Compound; Space group; System; Method; Remark; Result
a free-standing (-101) film of 8 cation layers cut from monoclinic (P21/c) HfO2; -; with 1 HCl taken up on each face per 35 Å² cell; r2SCAN+rVV10; not checked against measurements; "surface energy (mean of both faces, relative to the crystal and free HCl at 0 K) 0.72 J/m²; energy relative to the bulk monoclinic (P21/c) phase and free HCl at 0 K 193.8 meV per cation; energy change from the bare film (per HCl taken up, negative if favorable) -2.455 eV"
bare TiN(100); -; "reaction RuCp2 → C10H9Ru* + H* (by C-H scission, on the surface's metal atoms; RuCp2 = bis(cyclopentadienyl)ruthenium) at a full inhibitor layer of 3-hexyne (bound by hexyne → C6H9* + ½ H2; 2.8 per nm²), less one molecule per cell,, 1.78 nm² cell"; r2SCAN+rVV10; -; "Bader charge of the reacting Ti atom at the transition state 1.84 e; Bader charge of the reacting C atom at the transition state -0.33 e; Bader charge of the reacting H atom at the transition state -0.21 e"
carbon; Fd3̄m; ordered substitutional alloy with Sn occupying 1/16 of the C sites, neutral C15Sn cell of symmetry F-43m, in tension along [111], other stresses relaxed; r2SCAN; -; "true tensile stress (at 6.2% tensile strain) 15.6 GPa; true tensile stress (at 7.5% tensile strain) 12.5 GPa"
removal of one hydrogen atom from an isolated AlH₃(C₂H₄) molecule to leave AlH₂(C₂H₄); -; -; B2GP-PLYP-D3(BJ)//ωB97X-D3(BJ); not checked against measurements; bond dissociation energy at 0 K 2.79 eV
three-step thermal Ru ALD (Ru(acac)3 → O₂ → CH₃OH) on Ru(0001); -; doses: 10 Pa for 2 s then 100 Pa for 10 s then 100 Pa for 10 s, with 5 s purges, acac: acetylacetonate; a mean-field microkinetic model on optB88-vdW//rev-vdW-DF2 (worse than guessing on published processes); "this model missed its lab check; the model has no sink for the precursor's carbon, so any that stays limits growth; self-limited growth"; "net Ru growth per cycle (200 °C) 0.91 atoms/nm²; net Ru growth per cycle (300 °C) 1.0 atoms/nm²; net Ru growth per cycle (400 °C) 0.38 atoms/nm²"
gas-phase reaction InMe2(OiPr) + HF → InMeF(OiPr) + CH4; -; -; r2SCAN-D4//PBE0-D3(BJ); not checked against measurements; reaction enthalpy at 298 K -105.5 kJ/mol
β-Si₃N₄(0001) with NH₂ and NH coverages of 6.0 and 6.0 nm⁻²; -; "etch step (*N)2(*NH)SiF + H2O(g) → (*N)2SiF(OH)···*NH2 (H2O adding across the Si-N back bond (to *NH); biaxially strained by +2%), 1.56 nm² cell"; r2SCAN+rVV10; -; change in the cell's outward dipole (with the products adsorbed, from the surface before the step) 0.07 e Å
rock-salt MgO with 1 Be for Mg in 16 formula units; -; stress-free, space group R3m, pseudocubic axes a ≤ b ≤ c, single domain at 0 K and fixed strain; LDA; "the same calculation in r2SCAN+rVV10 missed its lab check; r2SCAN+rVV10 misses the rise in permittivity seen in real (Be,Mg)O films"; "lowest principal static permittivity 9.69; middle principal static permittivity 9.69; highest principal static permittivity 10.5"
elemental silicon-I; -; substitutional Zn dopant (Zn_Si), neutral, 2 unpaired electrons, 1e20 defects/cm³; PBEsol (partly with r2SCAN force constants) + T-matrix and Boltzmann transport; "the same calculation in r2SCAN missed its lab check; leaves out scattering by the defect's spin or reorientation; rough, as its electronic state depends on the k-points"; "mean phonon-defect scattering rate (1 THz) 0.47 ns⁻¹; mean phonon-defect scattering rate (1.5 THz) 3.0 ns⁻¹; mean phonon-defect scattering rate (2 THz) 16 ns⁻¹; mean phonon-defect scattering rate (3 THz) 190 ns⁻¹; mean phonon-defect scattering rate (4 THz) 110 ns⁻¹; mean phonon-defect scattering rate (6 THz) 100 ns⁻¹"
clean Si(001)-(2×1) surface with one P substituted just below the reaction site; -; reaction GeH4(g) → GeH3* + H* (dissociative adsorption) at the two atoms of one dimer (bare Si and bare Si), 2.36 nm² cell; transition-state theory on HSE06-D3(BJ)//r2SCAN+rVV10; "r2SCAN+rVV10 missed its lab check on barriers; its electronic state is in doubt"; "log10 of the rate constant of crossing the barrier in s⁻¹ (from the adsorbed state, 800 °C) 10.9; log10 of the rate constant of crossing the barrier in s⁻¹ (from the adsorbed state, 1000 °C) 11.1"
Mo(110)/w-AlN(0001)/Mo(110) capacitor in short circuit; -; 10 cation planes thick, bcc Mo strained to fit the film, abrupt single-domain model, planes counted from the interface that the polarization points away from; r2SCAN+rVV10; not checked against measurements; "density of states at the Fermi level in cation plane 1 0.0086 per eV per cation; density of states at the Fermi level in cation plane 2 0.00066 per eV per cation; density of states at the Fermi level in cation plane 3 6.7e-05 per eV per cation; density of states at the Fermi level in cation plane 4 6.9e-06 per eV per cation; density of states at the Fermi level in cation plane 5 1.5e-06 per eV per cation; density of states at the Fermi level in cation plane 6 5e-06 per eV per cation"
adsorbed CN on the Al/Ir-terminated (110) surface of IrAl; -; 1.02 nm² cell; r2SCAN+rVV10//rev-vdW-DF2; not checked against measurements; "mean formation energy per adsorbate (1.0 per nm², against CH4(g), NH3(g) and H2(g)) 2.39 eV; mean formation energy per adsorbate (2.0 per nm², against CH4(g), NH3(g) and H2(g)) 2.31 eV; mean formation energy per adsorbate (2.9 per nm², against CH4(g), NH3(g) and H2(g)) 2.28 eV; mean formation energy per adsorbate (3.9 per nm², against CH4(g), NH3(g) and H2(g)) 2.30 eV; mean formation energy per adsorbate (5.9 per nm², against CH4(g), NH3(g) and H2(g)) 2.40 eV; mean formation energy per adsorbate (6.8 per nm², against CH4(g), NH3(g) and H2(g)) 2.48 eV"